Computed values

| compound | space group | system | method | result |
|---|---|---|---|---|
| ordered CdSe0.5Te0.5 | P3m1, trigonal | - | Stillinger-Weber (force field) | volume 30.7 A^3/atom |
| Pd2Ni6GeSi7 | Pm | - | PBEsol | volume 12.7 A^3/atom |
| Zr3Nb3Ga2 | Pmm2, orthorhombic | lattice parameters set to Ta3Nb3Ga2 values | PBEsol | nearest-neighbor distance averaged over all atoms 2.622 angstrom; average distance from the Zr site to its 14 nearest neighbors 2.979 angstrom |
| lithium zinc niobate | P4122, tetragonal | - | vdW-DF-cx | hole effective mass m_h* harmonically averaged over directions 2.551 m0 |